Compound; Symmetry; Method; Remark; Energy of mixing ΔE_mix (reference states: RbBe4P3 and RbBe4As3, both in space group R-3m) [meV atom⁻¹]
monoclinic Rb2Be8As5P; P2/m, No. 10; CAM-B3LYP; doubtful: it includes the strain energy of another functional's geometry; 8.324